According to r²SCAN+rVV10, Mo_5 supported on CH3-passivated Si(111), every top-layer Si atom capped by a single CH3 (lowest-energy structure found, unreacted with the surface) (remark: this method missed its lab check; rests on an intact structure that is metastable against reacting with the surface) has an energy per atom relative to the bulk metal of 3.53 eV, a binding energy per atom against free atoms (positive if bound) of 2.46 eV and an energy to split into adsorbed clusters of 3 and 2 atoms of 4.44 eV.

At the r²SCAN+rVV10 level, a 2-atom Cu cluster on a free monolayer of MoS2, with one top S in 16 missing (lowest form found, unreacted with the surface) (remark: this method missed its lab check; a much lower form may have been missed) shows an energy per atom relative to the bulk metal of 1.20 eV and a binding energy per atom against free atoms (positive if bound) of 2.93 eV.